Calculated properties

We ran r2SCAN+rVV10 shifted to the HSE06 gap on Li2LaCeSe4 (P2/m) and found that its calculated absorption edge offset above Eg is 0.24 eV, its lowest photon energy with direct absorption coefficient α_dir ≥ 10 μm⁻¹ is 4.39 eV, its direct optical absorption coefficient α at λ = 589 nm is 0.00 per μm and its η_max of an ideal 0.5 μm thick solar cell (direct transitions only) is 7.8 %.